First-principles data

crystal	symmetry	functional	ΔE_f [eV atom⁻¹]
Au₂PdSn₂Sb	P4̄m2, No. 115	MACE-MPA-0 (machine-learned potential)	-0.09
trigonal iridium ditelluride	-	PBE+D3(BJ)	-0.26